Formula & Space group & System & Functional & Remark & Result \\
\hline
AlN & - & Au atom occupying an Al lattice site, neutral defect with 2 unpaired electrons, concentration 1 × 10²⁰ cm⁻³ & r²SCAN + T-matrix and Boltzmann transport & this method missed its lab check; leaves out scattering by the defect's spin or reorientation; rough, as its electronic state depends on the k-points & average phonon-defect scattering rate at 2 THz due to the mass difference only 8.9 ns⁻¹; average phonon-defect scattering rate at 3 THz due to the mass difference only 180 ns⁻¹; average phonon-defect scattering rate at 4 THz due to the mass difference only 510 ns⁻¹; average phonon-defect scattering rate at 6 THz due to the mass difference only 84 ns⁻¹; average phonon-defect scattering rate at 8 THz due to the mass difference only 56 ns⁻¹; average phonon-defect scattering rate at 12 THz due to the mass difference only 76 ns⁻¹ \\
amorphous-phase Ru$_{45}$W$_{30}$C$_{25}$ & - & from a melt-quench simulation & PBEsol & some light atoms bonded to each other; a learned potential made the glass & typical distance from each C atom to its closest C neighbor 2.96 Å; typical C–W distance (closest W to each C) 2.10 Å; typical C–Ru distance (closest Ru to each C) 2.04 Å; typical distance from each W atom to its closest W neighbor 2.78 Å; typical W–Ru distance (closest Ru to each W) 2.58 Å; typical distance from each Ru atom to its closest Ru neighbor 2.61 Å \\
amorphous Al$_2$O$_3$ layer between (001)-oriented TaN electrodes & - & O atom (bonded to 3 Al at 1.81 to 1.99 Å and 1 Ta at 2.19 Å; 2.0 Å into the amorphous Al2O3 from the electrode's outer plane) in a stack & LAK ΔSCF on r²SCAN geometries & atoms' shifts narrowly missed their lab check; one small model of the interface; the stack has a lower, rebuilt form; the oxide's binding energies are probably too high & O 1s CEBE (zero at E$_F$, scale calibrated to one measured line) 532.36 eV \\
Pt & #225 & Ar hopping between interstitial positions, kick-out ground state Ar_Pt, highest-energy saddle point of three-dimensional diffusion, 4 Pt nearest neighbours & r2SCAN & run without spin, though r2SCAN would give the crystal moments; rough, from a coarse k-mesh & V$_{rel}$ 31.5 Å³ \\
diamond (C) & - & substitutional O complexed with substitutional B, charge 0, spin 1/2, about Cs symmetry, nucleus: C with 4 C at 1.53 to 1.54 Å, 3.71 Å from the atom with the most spin, mean of 2 alike & PBEsol on HSE06 geometries & - & A$_{iso}$(¹³C) 12.1 MHz; ¹³C anisotropic hyperfine parameter b (A∥ = a + 2b) 1.39 MHz; spin-up minus spin-down electron count in the atom's Voronoi cell 0.011 electrons \\
rearranged form of amorphous InGaZnO4 with OH & - & recoil ejection of Zn from the surface, kick along the outward normal to the Zn atom, which has 4 Zn-O bonds to the surface and lies 1.66 Å below the highest atom, 1.16 nm² cell at 0 K, one trajectory after a recoil of 14.99 eV, the departing fragment being the kicked atoms with any ligands that hung on them, less any that have broken away & r²SCAN molecular dynamics & a learned potential made the glass & inward force on the departing fragment at 70.69 fs 3.49 eV/Å; inward force on the departing fragment at 90.19 fs -1.29 eV/Å; inward force on the departing fragment at 111.19 fs 3.83 eV/Å; inward force on the departing fragment at 154.89 fs -0.42 eV/Å \\
amorphous Ga-Zn oxide (Ga:Zn = 2:1) & - & O atom (bonded to 1 Ga and 2 Zn; 3.02 Å from the defect) at an O vacancy (charge 0; the missing O was bonded to 2 Ga and 1 Zn; nearest metals Ga at 1.4 Å, Zn at 1.7 Å, Ga at 1.8 Å, Zn at 3.3 Å and Ga at 3.5 Å) & r2SCAN & such values missed their lab check; a learned potential made the glass & C_Q(¹⁷O) 5.12 MHz; asymmetry parameter η of the electric field gradient tensor 0.33 \\
the reaction SiH4* → SiH3* + H* on Co/Si-terminated CoSi(100) precovered with 1.9 (EtCp) per nm² & - & 1.56 nm² cell & r²SCAN+rVV10//rev-vdW-DF2 & not checked against measurements; it may split as it lands; the slab's lower magnetic state isn't used & ΔE$_{rxn}$ (species adsorbed separately) -0.46 eV \\
clean MgO(100) & - & ordered monolayer of the amine C12H27N (R-NH2 → RNH2*, R = dodecyl), 3.79 molecules/nm², 1 per cell & rev-vdW-DF2 & - & N$_{gauche}$ in the tails 0 per cell; number of adsorbate–surface bonds averaged over the molecules 1 per molecule; N–Mg adsorption bond length (N of the molecule, Mg of the surface) 2.29 Å \\
Ge & - & Ge vacancy complexed with substitutional Ga, at the measured lattice, charge -2, spin 1/2, about Cs symmetry, nucleus: Ge with 4 Ge at 2.45 to 2.52 Å, 2.52 Å from the atom with the most spin, mean of 2 alike & HSE06 & probably depends on the cell's size; sensitive to the k-mesh & spin-up minus spin-down electron count in the atom's Voronoi cell 0.064 electrons; net s-electron spin within the atom's projector augmented-wave sphere 0.006 electrons; PAW-sphere p spin population of the atom 0.031 electrons; d-projected spin magnetization within the atom's PAW sphere 0.002 electrons \\
tungsten substituting for hafnium near the interface of amorphous HfO$_2$ on amorphous SiO$_2$ & - & 7-coordinated site (all O) in amorphous HfO$_2$, 0.3 Å away from interface 2 & HSE06 & one site in one model & net spin moment of the cell at charge -4 0.00 μ_B; W–O bond length, the shortest bond of the W atom, in charge state -4 2.087 Å; intrinsic atomic orbital charge, W atom, q = -4 0.73 e \\
beta-Ga$_2$O$_3$ & #12 & Li interstitial complexed with a C atom occupying an O lattice site, charge 0, spin 1/2, on the O site with 4 Ga at a mean 2.01 Å, about C1 symmetry, nucleus: Ga with 5 O at 1.89 to 2.14 Å, 1 C at 2.00 Å and 1 Li at 2.27 Å, 2.0 Å from the atom with the most spin & DD-PBE0 on HSE06 geometries & this charge is never the stable one & e²qQ/h for ⁶⁹Ga -52.5 MHz; spin-up minus spin-down electron count in the atom's Voronoi cell -0.002 electrons \\
W$_2$C & #162 & vanadium interstitial & r2SCAN & - & partial charge on vanadium from Bader analysis 0.91 e; V magnetic moment 0 μ_B; V$_{rel}$ 12.2 Å³; nearest V–C separation 2.17 Å; nearest V–W separation 2.30 Å \\
Tb-doped polar orthorhombic Hf$_{0.5}$Zr$_{0.5}$O$_2$ (Pca2₁) with Tb on 12.5% of cation sites and charge-compensating vacancies on 3.12% of O sites & - & unstressed, one Hf$_{14}$Zr$_{14}$Tb$_4$O$_{62}$ SQS, uniform polarization inversion, SA-type oxygen displacement across the cation planes, Pbcm structure on the path & PBEsol & not checked against measurements & ΔE$_{sw}$ (switching barrier) 162.5 meV per formula unit; relative energy of the reversed state (initial state = 0, dopants not redistributed) 23.0 meV per formula unit; spontaneous polarization P$_s$ (half the switched charge along c) 70.0 μC cm⁻² \\
the reactant complex of the gas-phase protolysis MoOF4 + (CH3)2NNH2 → MoO(CH3N(CH3)NH)F3 + HF & - & singlet & PW6B95-D3(BJ)//ωB97X-D3(BJ) & not checked against measurements & ΔH_298 with respect to the isolated reactants -92.9 kJ mol⁻¹ \\
the aqueous cleavage of the Si-C bond of SiF3-CH2F (a cluster model of a low-k film, as made or after a plasma) by acid hydrolysis with H3O⁺ & - & 3 further explicit waters, etchant at 1 mol/L, associative path & ωB97M-V/C-PCM//B3LYP-D4 & this method missed its lab check; probably too high, as the hydronium must stay beside the bond & largest free energy barrier at 25 °C measured from the reactants or any preceding minimum 187.0 kJ mol⁻¹; log10 of the Eyring rate constant per bond (s⁻¹) at 25 °C and 1 M etchant -20.0 \\
Rh & #225 & under uniaxial tension along [221], all other stress components relaxed & r2SCAN & past the first instability in r2SCAN & separation of the neighboring rhodium atoms pulled apart most under tensile loading to 8.8% strain 2.922 Å; separation of the neighboring rhodium atoms pulled apart most under tensile loading to 10% strain 2.962 Å; separation of the neighboring rhodium atoms pulled apart most under tensile loading to 11.2% strain 3.005 Å; separation of the neighboring rhodium atoms pulled apart most under tensile loading to 12.5% strain 3.051 Å \\
Mg solute at the Σ5 (210)[001] STGB in bcc W & - & number of solute atoms per unit GB area = 1.11 nm⁻² & r2SCAN & this method missed its lab check & minimum segregation energy over all sites, relative to the most stable bulk W site (negative if bound) -0.90 eV \\
hydrogen-doped rutile GeO$_2$ (P42/mnm), 1.04% O-site substitution, 7.5×10²⁰ cm⁻³ & - & periodic neutral impurities, r2SCAN lattice of the undoped host, spin-orbit coupling neglected & LAK on r²SCAN geometries & not checked against measurements; the Fermi level is uncertain & E$_F$ − E$_C$ 0.664 eV \\
gas-phase dissociative ionization e⁻ + Co(CO)2(NO)(NMe3) → Co(CO)2(NMe3)⁺ + NO + 2 e⁻ & - & - & PBE0-D3(BJ)//ωB97X-D3(BJ) & not checked against measurements & thermochemical threshold E$_{th}$(0 K) 7.72 eV \\
diamond cubic Si & Fd-3m & Al on Si's site next to Sn on Si's site, net spin 1 μB at charge 0 and 0 μB at charge -1 & HSE06 & the pair isn't bound at some charges & ΔQ (0/-1) 1.31 amu^½ Å; maximum displacement of any atom between the q = 0 and q = -1 geometries 0.07 Å \\
(CH3)2NNH2(ads) → CH3N(CH2)NH2(ads) + H(ads) on Mo(110) at a NH precoverage of 10.7 nm⁻² & - & slab cell with a surface area of 1.12 nm² & harmonic transition-state theory on r²SCAN+rVV10//rev-vdW-DF2 & the same calculation in rev-vdW-DF2 missed its lab check on clean surfaces' barriers; may be too fast, as any rise to the separated fragments isn't counted & log10 k$_f$(200 °C) in s⁻¹ 2.5; log10 k$_f$(300 °C) in s⁻¹ 3.9; log10 k$_f$(400 °C) in s⁻¹ 4.9; log10 of the unblocked reaction probability per gas-surface encounter at 300 °C (no blocking by the layer) -6.6 \\
In$_2$O$_3$ in the amorphous state & - & O atom (bonded to 4 In; 2.88 Å from the defect) at interstitial H (charge +1; as a hydroxyl; nearest metals In at 2.5 Å, In at 2.6 Å, In at 2.7 Å, In at 2.8 Å and In at 3.0 Å) & r2SCAN & not checked against measurements; a learned potential made the glass; without the cell's charged background, about 0.2 eV higher per unit of positive charge; with the core hole its sign may differ & initial-state chemical shift of the O 1s binding energy from its mean in the defect-free film 0.25 eV; O 1s BE shift (initial state only, same atom, defective minus pristine) 0.01 eV \\
perovskite CaTiO$_3$ with 1 Ga_Ti and 1 Ta_Ti substitutions in 8 formula units & - & lowest-energy configuration found, zero stress, space group P1, pseudocubic axes a ≤ b ≤ c, single-domain response at 0 K and constant strain & LDA & the same calculation in r2SCAN+rVV10 missed its lab check; the cell is polar, so this may be a frozen ferroelectric's response; r2SCAN+rVV10 overestimates undoped CaTiO3's permittivity & large-signal ε$_r$ (E ∥ b, ±1 MV/cm) 121; polarisation response to a 1 MV/cm field along b, in the less polarisable sense 10.31 μC cm⁻²; energy stored per unit volume in a 1 MV/cm field along the stiffer of the ±b directions 4.33 J/cm³; induced polarization ΔP at E = 1 MV/cm in the more polarizable sense of b 10.90 μC cm⁻²; b-axis energy storage density (ESD) at 1 MV/cm in the softer sense 4.34 J/cm³ \\